* La2NiGa (R3m, #160): AM05 ΔEf -0.4 eV per atom
* In2GaN3 (P-3m1, #164), at a pressure of 5 GPa: DFT (r2SCAN) (remark: without LO-TO splitting) highest-frequency Γ mode without LO–TO splitting 606 cm⁻¹
* Li3Ti3Ir3Sn2Si (Imm2, #44): DFT (r2SCAN) max. Γ phonon freq. (computed cell) 468.2 cm⁻¹, excess enthalpy over a mechanical mixture of F-43m LiTiIrSn and F-43m LiTiIrSi 7.101 meV/atom
* Ti3MoCuNi (I4/mmm, #139), under biaxial strain of +2% in the (110) plane: EAM (force field) (remark: doubtful: it relaxed to a cell whose proportions differ from the given one's by over 8%; without LO-TO splitting) highest-frequency Γ mode without LO–TO splitting 284 cm⁻¹